DFT-HSE06 run on ordered In0.875Al0.125Sb in No. 216 finished: V/N = 34.3 Å³/atom
DFT-r2SCAN run on CsCuClI in Cmcm finished: theoretical density = 4.448 g/cm^3, avg. NN distance r_NN = 2.718 angstrom, lattice constant a = 4.489 angstrom, lattice parameter b = 15.79 angstrom, lattice constant c = 7.559 angstrom, I–neighbour distance averaged over the 2 closest atoms = 2.609 angstrom
PBEsol+U run on GaVO4 in No. 216 finished: V/N = 22.7 Å³/atom
PET-MAD-S 1.6 (machine-learned potential) run on HgInPS in No. 160 finished: C44 = 20.67 GPa, ν_H = 0.329, longitudinal wave speed c_L in a polycrystal = 3.863 km s⁻¹, speed of sound (shear waves, polycrystal) = 1.951 km s⁻¹, θ_D from the mean sound velocity = 220.4 K
PET-MAD-S 1.6 (machine-learned potential) run on Be2Zn3S3Te2 in R3m finished: formation enthalpy = -0.76 eV atom⁻¹
DFT-HSE06 run on TiCoBi in F-43m finished: calculated E_gap = 1.18 eV
DFT-HSE06 run on NbIrZn in Cmcm finished: formation enthalpy = -0.53 eV atom⁻¹
DFT-HSE06 run on AuCd2Ga in No. 160 finished: formation enthalpy = -0.03 eV atom⁻¹
DFT-HSE06 run on CdTe, +1.5% axial strain in the [110] direction finished: calculated E_gap = 1.46 eV [measured: unstrained CdTe (sphalerite, F-43m): band gap 1.5 eV (at Γ)]
DFT-HSE06 run on In3NAs2 in No. 156, under biaxial strain of +1% in the (10-10) plane finished: calculated E_gap = 0.00 eV
DSH run on HAlS2 in R3m finished: calculated E_gap = 4.30 eV
DFT-PBEsol run on W2TaMo3 in No. 10 finished: V/N = 15.8 Å³/atom
DFT-PBEsol run on NbWCr2 in No. 225 finished: DOS within ~0.2 eV of E_F = 0.619 states/eV per atom, Fermi-surface average of v_F = 5.183 10⁵ m/s, modulus of rigidity (Hill average) = 103.2 GPa, aggregate Young's modulus Y (VRH) = 273.8 GPa, C11 = 472.1 GPa, C12 = 158.3 GPa
DFT-PBEsol run on Nb5Ni in No. 65, at p = 20 GPa (remark: without LO-TO splitting) finished: maximum zone-center phonon frequency (no LO-TO splitting) = 293 cm-1
DFT-PBEsol run on Au2Ni4In2BC in No. 139 finished: wavenumber of the lowest-lying optical phonon at the Brillouin zone centre (negative if imaginary) = -53.20 cm-1
SevenNet-0 (machine-learned potential) run on Ti2MoZn3 in No. 123 finished: wavenumber of the lowest-lying optical phonon at the Brillouin zone centre (negative if imaginary) = 63.91 cm-1